DFT results

According to HISS, the Ca3ZrPd4(110) surface (P4/mmm) (12.0 Å film) has a computed band gap of 0.00 eV. According to DFT-r2SCAN, the Mg2SSe(100) surface (Pmmn) (7.5 Å film) has a computed band gap of 2.14 eV. According to DFT-HSE06, a (110)-cut slab of FeCo5Al4 (about 8 Å thick, with Sn for the outermost Al) has a computed band gap of 0.00 eV. According to DFT-PBEsol, CaZrAsPO8 (Cm) has a computed band gap of 3.34 eV. At the DFT-HSE06 level, Ca2Hf3O8 (C2/m) shows a computed band gap of 5.87 eV. According to DFT-r2SCAN, the (10-10) surface of Mg2Ge (P-62m) (18.5 Å film) has a computed band gap of 0.00 eV. When bulk Mg2Ge (Fm-3m) is measured, the band gap is 0.57 eV (0 K, indirect). According to HSEsol, the (110) surface of TiV2 (I4/mmm) (4.3 Å film) has a computed band gap of 0.00 eV. At the PBEsol+DMFT level, the V4SiSe8(001) surface (F-43m) (5.0 Å film) shows a computed band gap of 0.00 eV. At the DFT-HSE06 level, the In5N2P2Sb(100) surface (I-4m2) (5.9 Å film) shows a computed band gap of 0.00 eV. According to DFT-r2SCAN, the (101) surface of Pd4Te (P-421c) (7.9 Å film) has a computed band gap of 0.00 eV. At the DFT (LDA) level, Sc4FeAl3 (P4/mmm) shows a computed band gap of 0.00 eV. According to HSE06+D3, SbGaTe3 (P2_1/m) has a computed band gap of 0.63 eV. At the DFT-HSE06 level, Fe4Pt2Pd3 (C2/m) shows a computed band gap of 0.00 eV. At the v2-sregTM level, MgIrAgIn (F-43m) shows a computed band gap of 0.00 eV. According to DFT-PBEsol, the ZrNiCuAl(11-20) surface (P-6m2) (6.2 Å film) has a computed band gap of 0.00 eV. At the GAM level, ScCo2BSi (I4mm) shows a computed band gap of 0.00 eV.